DFT results

Task: estimate the DFT (LDA) result for Y₃Zr₂Sn₂Sb (Cmcm, no. 63).
Answer: repulsive spin-fluctuation interaction strength μs 0.32

Task: estimate the r2SCAN0 result for Y3AlSi5ON10 (P2).
Answer: cell volume per atom 11.9 A^3/atom

Q: What does r2SCAN+U give for Mg2NiO4 (Cmmm)?
A: The magnetic moment per atom is 0.00 μB/atom.

Task: estimate the DFT-r2SCAN result for Ni₃Ir₂Pt₂ (R-3m, no. 166).
Answer: cell volume per atom 13.3 A^3/atom

Q: What does DFT-r2SCAN give for BiNbO₅ (P-1, no. 2)?
A: The density is 7.10 g/cm³ and the energy of cohesion is 5.09 eV atom⁻¹.

Q: What does DFT-r2SCAN give for Cs2SmYS4 (Pmma)?
A: The formation enthalpy is -2.14 eV atom⁻¹.

Task: estimate the r2SCAN+rVV10 result for Sr₂₀Ag₁₇Au₁₆ (Cm, no. 8).
Answer: shear elastic modulus 17 GPa and Young's modulus E 45 GPa

Q: What does DFT-HSE06 give for Sb₂O₅ (antimony pentoxide) (C2/c, no. 15)?
A: The computed bandgap energy is 2.82 eV.
Experiment gives Sb2O5 (phase not stated) a band gap of 3.0 eV (anodic passive film on the metal).

Task: estimate the DFT-HSE06 result for Cs2PdSb2 (Cmcm).
Answer: computed bandgap energy 0.00 eV

Task: estimate the r2SCAN+rVV10 result for CsInB₂N₂ (P-6m2, no. 187).
Answer: density 3.74 g/cm³, energy above the lowest-energy combination of other phases 44 meV per atom, energy of cohesion 5.25 eV atom⁻¹ and density of states at the Fermi level 0.19 per eV per atom

Task: estimate the DFT-r2SCAN result for HfTa₂C (R-3m, no. 166).
Answer: formation enthalpy -0.42 eV atom⁻¹

Q: What does r2SCAN+rVV10 give for the ZnGaAlTeSe₃ (101) surface (P1, no. 1)?
A: The E_surf is 0.55 J/m2.

Q: What does r2SCAN0 give for LiSr₁₅(O₂)₁₆ (C2, no. 5) (remark: the magnetic order is undecided)?
A: The maximum local magnetic moment is 0.31 μB and the Js is 0.02 T.

Q: What does TDDFT on the F centre (PBE0, in an embedded cluster) give for rocksalt calcium selenide?
A: The TDDFT mean energy of the F-centre absorption band is 2.53 eV, the TDDFT transition energy of the lowest F-center sub-band is 2.53 eV and the energy splitting ΔE of the F center's optical absorption band in TDDFT is 0.00 eV.

Task: estimate the DFT-PBEsol result for Ti5Ta2Si2N10 (P-3m1).
Answer: formation enthalpy -1.59 eV atom⁻¹

Q: What does DFT-r2SCAN give for the (01-12) surface of GeSb(PO4)3 (R-3)?
A: The E_vac − E_VBM is 8.72 eV.

Q: What does DFT-HSE06 give for ZnWO4 (F-43m)?
A: The computed minimum direct band gap is 6.67 eV, the computed band gap including spin-orbit coupling is 6.66 eV, the density is 3.35 g/cm³ and the energy above the lowest-energy combination of other phases is -31 meV per atom.
In experiments on ZnWO4 (sanmartinite, P2/c), the density is 7.872 g/cm³ (X-ray density).

Task: estimate the DFT-r2SCAN result for Ti₃₃GeSi₁₄ (F222, no. 22).
Answer: shear elastic modulus 91 GPa and Young's modulus E 222 GPa

Q: What does RPBE give for the (010) surface of Rh2SbTe3 (Pc)?
A: The energy of carbon adsorption with the revised Perdew–Burke–Ernzerhof (RPBE) functional is 4.44 eV, the DFT-RPBE CH₃ adsorption energy is 1.01 eV and the RPBE adsorption energy difference ΔE_C − ΔE_CH₃ is 3.43 eV.

Task: estimate the DFT-HSE06 result for PdMo₂O₈ (Pnnm, no. 58).
Answer: computed bandgap energy 3.28 eV

Task: estimate the DFT-r2SCAN result for Sc₂HfGeSe₆ (R-3, no. 148).
Answer: magnetic moment per atom 0.00 μB/atom

Task: estimate the DFT-HSE06 result for ThZr₂N₄ (Pnma, no. 62).
Answer: computed band gap including spin-orbit coupling 1.19 eV and energy above the lowest-energy combination of other phases 27 meV per atom

Q: What does DFT-r2SCAN give for ReB2-type MnB2 (P63/mmc)?
A: The formation enthalpy is -0.23 eV atom⁻¹.
Measurements on MnB2 (hexagonal, P6/mmm) find a formation enthalpy of -94.1 kJ/mol, or -0.325 eV/atom (298.15 K).

Q: What does DFT-r2SCAN give for the (021) surface of TlNiO3 (Pnma)?
A: The E_surf is 1.19 J/m2.

Task: estimate the DFT-r2SCAN result for Li₁₂SiCl₁₆ (I-43m, no. 217).
Answer: cell volume per atom 18.8 A^3/atom

Task: estimate the HSE06+D3 result for Li₂CdGeSe₂S₂ (Pmn2₁, no. 31).
Answer: cell volume per atom 21.8 A^3/atom

Task: estimate the r2SCAN+U result for Li4Mn2TiSnO8 (P2221).
Answer: formation enthalpy -2.33 eV atom⁻¹

Q: What does DFT-HSE06 give for Ga₄Ge₃O₁₂ (C2/m, no. 12)?
A: The magnetic moment per atom is 0.00 μB/atom.

Q: What does r2SCAN+rVV10 give for Rb₂UO₂Cl₄·2H₂O (P-1, no. 2)?
A: The computed bandgap energy is 2.59 eV.

Q: What does DFT-r2SCAN give for YZn₂ (Fd-3m, no. 227)?
A: The magnetic moment per atom is 0.00 μB/atom.

Task: estimate the r2SCAN+U result for Mg₁₃Ni₄TcO₁₈ (P4/nmm, no. 129) (remark: the magnetic order is undecided).
Answer: maximum local magnetic moment 1.68 μB, Js 0.00 T and energy advantage of parallel spin alignment over the best alternative arrangement -35 meV per magnetic atom

Q: What does DFT-r2SCAN give for TcAl (P4/mmm, no. 123)?
A: The maximum local magnetic moment is 1.17 μB, the Js is 0.00 T, the absolute DOS spin polarization at EF is 0.00 % and the energy advantage of parallel spin alignment over the best alternative arrangement is -30 meV per magnetic atom.